{"compound": "tetragonal SrCu2O2", "space_group": "I41/amd", "system": "+2% biaxial strain in the (001) plane", "method": "PET-OMat-S (machine-learned potential)", "strain energy per atom [meV per atom]": 3.159, "average in-plane stress (tensile positive) [GPa]": 1.661}
{"compound": "TlAlPo2", "space_group": "I4/mcm", "system": "+1.5% biaxial strain in the (001) plane", "method": "HSE06", "unit-cell parameter a [Å]": 8.922, "c-axis length [Å]": 6.942, "density [g/cm3]": 7.805, "mean nearest-neighbour (NN) spacing [Å]": 2.926, "minimum first-shell coordination distance d_min of Tl [Å]": 3.471, "maximum distance from Tl to its first-shell neighbors [Å]": 3.745}